DFT results

When the reaction Mo(CH2CHCH2)Cp(CO)2* → Mo(cyclo[CCHCHCHCH])(CH2CHCH2)(CO)2* + H* on Mo(321) precovered with 10.8 H per nm² (1.67 nm² cell) is calculated with optB88-vdW//rev-vdW-DF2 (remark: the same calculation in rev-vdW-DF2 missed its lab check on clean surfaces' barriers; the barrier may be too high, as the path starts above the reactants' lowest state; the barrier may be too low, as DFT didn't follow the whole path; the clean surface was searched harder than the layer), the transition-state destabilisation relative to the clean surface, both energies referenced to the gas (positive = less stable) is 2.55 eV. When SiH₂I₂* → SiHI₂* + H* on Si-terminated IrSi(011) (b < a < c) with 19.1 Ir nm⁻² preadsorbed (1.57 nm² cell) is calculated with rev-vdW-DF2 (remark: this method missed its lab check on clean surfaces' barriers; the saddle has no imaginary mode on a rigid slab; the surface itself rearranges; the clean surface's value is doubtful), the transition-state destabilisation relative to the clean surface, both energies referenced to the gas (positive = less stable) is -0.64 eV.